Formula; Space group; Case; Theory; Result
Ag2HgGeS2Se2; Fmm2, no. 42; -; HSE06; "a-axis lattice constant 8.065 Å; unit-cell edge length b 8.267 Å; c-axis lattice parameter 12.01 Å; mass density 5.897 g/cm^3; mean nearest-neighbour (NN) spacing 2.400 Å; minimum interatomic distance 2.240 Å"
GeSi13; P1, no. 1; -; r2SCAN; "a-axis lattice constant 5.461 Å; unit-cell edge length b 6.684 Å; c-axis lattice parameter 8.627 Å"
Cd3ZnS3Te; P1; Sb substituting for Cd (site 2 of 6), 1 in 12; r2SCAN; "a-axis lattice constant 4.169 Å; unit-cell edge length b 9.391 Å; c-axis lattice parameter 11.22 Å; average distance from the dopant site to its 4 nearest neighbors 2.870 Å; relative change in volume per atom 0.881 %"
NiAl12; Im-3, no. 204; -; r2SCAN; "a-axis lattice constant 7.445 Å; mass density 3.078 g/cm^3; mean nearest-neighbour (NN) spacing 2.675 Å; minimum interatomic distance 2.675 Å"